Calculated properties

At the harmonic transition-state theory on rev-vdW-DF2 level, the reaction CH3NH2* → CH2NH2* + H* on W(110) (remark: this method missed its lab check on barriers) shows a log10 of the forward rate constant in s⁻¹ (200 °C) of 6.2, a log10 of the forward rate constant in s⁻¹ (300 °C) of 7.2, a log10 of the forward rate constant in s⁻¹ (400 °C) of 8.0, a log10 of the backward rate constant in s⁻¹ (300 °C, per site at unit coverages) of 1.4 and a log10 of the reaction probability per collision from the gas (300 °C) of 0.0.